formula & symmetry & case & theory & remark & result \\
\hline
ordered Sn₀.₂Si₀.₃Ge₀.₅ & I4̄m2, tetragonal & - & SevenNet-l3i5 (machine-learned potential) & - & shear modulus (Hill average) 26.44 GPa; Young's modulus (Hill average) 70.02 GPa; elastic constant C11 107.9 GPa; elastic constant C12 45.33 GPa; elastic constant C13 50.45 GPa; elastic constant C33 90.64 GPa \\
ordered In₀.₅Ga₀.₅Se₀.₇₅Te₀.₂₅ & P3m1, trigonal & +1% biaxial strain in the (0001) plane & PBE+D3(BJ) & - & energy relative to the unstrained cell 1.233 meV/atom; mean in-plane stress, positive in tension 0.700 GPa \\
LaYAl2O6 & P4/mmm & +0.75% shear strain between [110] and [001] & PBE & - & mean distance to the nearest neighbour 2.036 Å; shortest distance from La to its first shell of neighbours 2.667 Å; longest distance from La to its first shell of neighbours 2.696 Å \\
TiPbN₂ & R3̄m, rhombohedral & - & PBE & - & density of states within about 0.2 eV of the Fermi level 0.155 states/eV per atom; mean Fermi velocity 2.996 10⁵ m/s \\
VMoTa₂C₄ & R3̄m, rhombohedral & - & PBEsol & - & volume 10 Å³ per atom \\
WMoS3Se & P3m1 & -4.5% biaxial strain in the (0001) plane, other dimensions held & PBE+D3(BJ) & without LO-TO splitting & highest zone-center phonon frequency 481 cm⁻¹ \\
Pt2Ni2Ga3Al3 & Pm & +3% biaxial strain in the (001) plane & PBE & - & longest distance from Ni to its first shell of neighbours 2.973 Å; strain normal to the (001) plane -2.337 % \\
AlTlSSe & R3m, rhombohedral & - & PBEsol & - & lowest optical phonon at the zone centre (negative if imaginary) 44.77 cm⁻¹ \\
CaZnO2 & P3m1 & - & GW (G₀W₀@PBE) & - & computed band gap 3.0 eV \\
ordered Mg₀.₅Zn₀.₅O & P3̄m1, trigonal & - & PBEsol & - & volume 10 Å³ per atom \\
Sn₃TiHfS₅Se₅ & P3m1, trigonal & -2.25% biaxial strain in the (0001) plane & MACE-MPA-0+D3(BJ) (machine-learned potential) & - & volume 22 Å³ per atom \\
Mn2CoNiGe2 & P-6m2 & -0.5% biaxial strain in the (0001) plane & PET-OMat-S (machine-learned potential) & - & energy relative to the unstrained cell 0.691 meV/atom; mean in-plane stress, positive in tension -1.800 GPa \\